## (011̄2)-oriented Al6 Br1 F1 Na4 O24 Si6 Tl4 surface in R3
r2SCAN meta-GGA results
remark: may be polar
surface energy γ: 1.21 J/m2